Calculated properties

compound & space group & case & method & result \\
\hline
Nd7Fe4B9 & C2/m & - & PBE & formation energy -0.01 eV per atom \\
Co3Al2C & P4332 & - & PBE & cell volume per atom 10.4 Å3/atom \\
CaCdPF & P4/nmm & - & rVV10 & C33 78.64 GPa; C44 17.22 GPa; Poisson's ratio (Voigt–Reuss–Hill average) 0.320; aggregate compressional wave velocity V_P 4.518 km/s; transverse elastic wave velocity in the polycrystal 2.325 km/s; Θ_D (elastic) 291.5 K \\
Th2BiO2I & P4mm & - & PBEsol & C33 68.97 GPa; C44 63.20 GPa; Poisson's ratio (Voigt–Reuss–Hill average) 0.216; aggregate compressional wave velocity V_P 3.574 km/s; transverse elastic wave velocity in the polycrystal 2.150 km/s; Θ_D (elastic) 252.8 K \\
TaNbSe3 & P21/m & at 6 GPa & WC & density of states within about 0.2 eV of the Fermi energy 0.395 states/eV per atom \\
LuVO3 & Pm-3m & on the lattice of LaVO3 & PBEsol & density of states within about 0.2 eV of the Fermi energy 0.628 states/eV per atom; spin polarisation in the vicinity of the Fermi level 32.16 % \\
Nb5MoN6 & P-6m2 & -0.8% biaxial strain in the (0001) plane & PBEsol & cell volume per atom 10.4 Å3/atom \\
zirconium disulphide & P42/nmc & - & r2SCAN & cell volume per atom 20.8 Å3/atom \\